With DFT (r2SCAN), we obtain for Fe2OSe2 (space group Imm2) a mean atomic volume of 23.1 Å³/atom.